Calculated properties

NbSb2 (C2/m)
functional: PBEsol
avg. 1NN shell distance (Sb site): 2.992 Å